Simulation summary

β-silicon carbide, boron–aluminum complex (B(C)–Al(Si)), 3C polytype, charge -1, spin 1/2, about C3v symmetry, nucleus: Si with 4 C at 1.86 to 1.90 Å, 4.89 Å from the atom with the most spin, mean of 3 alike; HSE (remark: the isotropic part lacks core polarization); ²⁹Si HFC Axx (principal value of smallest magnitude): -4.85 MHz; ²⁹Si principal hyperfine coupling constant (intermediate in magnitude): -5.05 MHz; silicon-29 hyperfine interaction along the principal axis of strongest coupling: -9.00 MHz
gas-phase dissociative electron attachment e⁻ + VHEt3 → VEt3⁻ (rearranged) + H; CCSD(T)//ωB97X-D3(BJ) (remark: not checked against measurements; some of this molecule's thresholds have a large triples correction); thermodynamic threshold (T = 0 K): 1.49 eV
porous OSG low-k dielectric (SiCOH) with Si:CH3 = 3:2 (represented by Si27C18O45H54), reaction Si-CH3 + H2S → Si-SH + CH4 of one molecule with one Si-CH3 bond, in the TS for one 1.84 Å bond picked for low TS energy, with 3 O and 1 C on the attacked Si and 3 H and 1 Si on the leaving C, whose other bonds make 111°, 111° and 111° with the reacting bond; r2SCAN+rVV10 (remark: the glass is a bond-switching model); ν_imag (rest of the glass frozen): 603 cm^-1; distance between the attacked Si and the leaving C: 2.18 Å; Si–S_mol distance at the attacked Si: 2.61 Å; S–H distance (S from the molecule, H the transferred atom): 1.85 Å; distance between the leaving-group carbon and the transferring hydrogen: 1.27 Å
excess Ti atom dissolved in methylated organosilicate (SiCOH), one –CH3 per Si, charge state 0, averaged over cells; HSE06 on r2SCAN geometries (remark: not checked against measurements; the glass is a bond-switching model; a saddle is unconfirmed; an electronic state is unsure; a lower path may be missing; charge or spin leaves the guest in some cells); migration barrier over 10 Å from the lowest-energy site: 4.18 eV
orthorhombic nickel monosilicide in Pnma, O trapped at a vacancy of Si, O coordinated by 1 Si and 3 Ni, vacancy formation energy included, O referenced to O2 gas and removed Si to elemental Si; r²SCAN (remark: not checked against measurements); solution energy E_sol excluding zero-point energy: 0.59 eV; solution energy E_sol including zero-point energy: 0.62 eV
hydroxylated monoclinic ZrO2(-111), with 4.5 bridging OH per nm², surface Zr atom (bonded to 6 O, and to N of the adsorbate; 1.6 Å below the adsorbate-free surface's top heavy atom) beside intact adsorbed SiH2(NHtBu)2, coverage 0.75 per nm²; r2SCAN ΔSCF on r2SCAN+rVV10 geometries (remark: its lab check passed, but had no case like this; a bond of the surface opens; less sure for a transition metal in a compound); Zr 3d5/2 binding energy shift relative to the substrate peak: -0.19 eV; Zr 3d5/2 core-level shift excluding final-state screening, relative to the same line of the substrate: -0.23 eV; Zr 3d5/2 final-state shift vs. the substrate line: 0.04 eV
P on Si's site with added H near the interface of nitrided SiO2 on the polar faces of 4H-SiC, Si-face 4H-SiC(0001)/nitrided SiO2 interface 1, 0.7 Å on the 4H-SiC side; r²SCAN (remark: one site in one model; the same calculation in HSE06 missed its lab check); thermodynamic transition level ε(+2/0) relative to the 4H-SiC valence band maximum: 0.55 eV
ordered Hf0.5Zr0.5O2 in Pc, antimony atom occupying a hafnium lattice site, net spin moment: 1 μB for charge -4, 0 μB for charge -5; HSE (remark: one charge is never the lowest (negative U); the same atoms are lower as another defect; an unsure charge correction; such energies were too low in their lab check); vertical electron photoionization energy of the defect in charge state -5: 2.04 eV
zinc oxide, nitrogen–copper complex (N(O)–Cu(Zn)), charge +3, spin 1/2, about Cs symmetry, nucleus: N with 1 O at 1.25 Å and 1 Cu at 1.88 Å, part of the defect and with the most spin; HSE (remark: may be spin-contaminated); spin-up minus spin-down p occupation in the atom's PAW sphere: 0.743 electrons
the reaction SiH3N(CH3)2* → SiH2N(CH3)2* + H* on Si-terminated PtSi(011) (axes b < a < c) precovered with 3.8 N(CH3)2 per nm², 1.58 nm² cell; RPBE//rev-vdW-DF2 (remark: it binds differently on the clean surface); TS energy shift, covered minus clean surface, gas-referenced: 1.90 eV
CH3CH2I* → C2H5* + I* on acac-precovered Mo(110) (2.3 acac/nm²), 1.75 nm² cell, acac: acetylacetonate; harmonic transition-state theory on rev-vdW-DF2 (remark: this method missed its lab check on clean surfaces' barriers; the layer rearranges into a higher form than its reference, and a lower one may exist; the layer has a lower arrangement that the search missed); common logarithm of the rate constant of the back reaction in s⁻¹ per site, at 300 °C and unit coverages: -10.0
O vacancy near the interface of HfO2/SiO2 on Si(001) (model 2), 3.1 Å into amorphous HfO2 from interface 3 (the second SiO2/HfO2 interface), site bonded to 3 Hf; HSE (remark: one site in one model; a nearby site is lower; a lower state of another sort isn't counted; includes a wider rearrangement of the stack; not converged with the cell's size; a lower structure may be missing; this method missed its lab check; includes rebonding); mass-weighted distortion ΔQ (+2/+1): 38.6 amu^½ Å
amorphous InGaZnO_x (In/Ga/Zn molar ratio 2/1/3), O atom (bonded to 1 Ga and 3 Zn at 1.82 to 2.23 Å), pristine structure from quench run 5; r2SCAN with semicore states (remark: such values missed their lab check; a learned potential made the glass); oxygen-17 quadrupolar coupling C_Q: -2.46 MHz
otherwise clean Si(001)-2×1, reaction Al(CH3)2* → AlCH3* + CH3* (decomposition of an adsorbed fragment; the group's CH3 moves to a surface Si atom that is three or more bonds from its site, and its Al atom bonds to a surface Si atom that is two bonds from its site) at the two atoms of one dimer (Si-Al(CH3)2 and Si-CH3), 2.36 nm² cell; transition-state theory on rev-vdW-DF2//r2SCAN+rVV10 (remark: r2SCAN+rVV10 missed its lab check on barriers; a state with two lone dangling bonds may have a lower, spin-polarized form; the reference surface relaxed to a lower form); log10 of the rate constant in s⁻¹ at 400 °C: 10.3; log10 of the rate constant in s⁻¹ at 600 °C: 10.7; log10 of the rate constant in s⁻¹ at 800 °C: 11.0; log10 of the rate constant in s⁻¹ at 1000 °C: 11.1
hexagonal Ta5N6 in P63/mcm, carbon diffusing interstitially, resting configuration: C substituting for N, displaced N atom pushed off its site, maximum-diffusivity direction within the (001) plane, P_CH4 = P_H2 = 1 bar, dilute solution assumed, no compound formed; PBEsol + harmonic transition-state theory on rescaled r2SCAN geometries and vibrations (remark: not checked against measurements; the real crystal is probably full of vacancies, unlike this ideal one); log₁₀[Φ/(atoms m⁻¹ s⁻¹)] at 100 °C: -81.9; log₁₀[Φ/(atoms m⁻¹ s⁻¹)] at 400 °C: -32.7; log₁₀[Φ/(atoms m⁻¹ s⁻¹)] at 800 °C: -9.7
Rh(100) with adsorbed cyclo-CH(CH3)CH2CH2CH2CH2; RPBE//rev-vdW-DF2 (remark: the same calculation in rev-vdW-DF2 missed its lab check); binding energy to the surface (negative if bound): 0.32 eV; formation energy referenced to gas-phase CH4 and H2: 5.17 eV